Calculations on AlB5P5N (No. 157) with PBEsol+D3 (remark: doubtful: it includes the strain energy of another functional's geometry) yield an Al6P5N–B6P5N mixing energy (P31m endmembers as reference) of 121.9 meV/atom.